Simulation summary

The (10-10) surface of RbTlI2 in R-3m (5.8 Å film) was studied in HLE16 (remark: doubtful: a label or description may not fit the structure that was computed), where its ionization potential (IP) equals 6.57 eV.

Within TASK, the (010) facet of Pb₂SnS₃ in Imm2 (8.8 Å slab) is found to have an ionization potential (IP) of 3.48 eV.